| formula | symmetry | functional | result |
|---|---|---|---|
| CdLaB5O10 | P2_1/c | r²SCAN | shortest B–O distance 1.35 Å; shortest Cd–O distance 2.20 Å; shortest La–O distance 2.44 Å |
| La-Mg-Zn compound La5MgZn6 | Immm | r²SCAN | ⟨V_Bader⟩(La) 25.3 Å³; ⟨V_Bader⟩(Mg) 8.2 Å³; ⟨V_Bader⟩(Zn) 27.5 Å³ |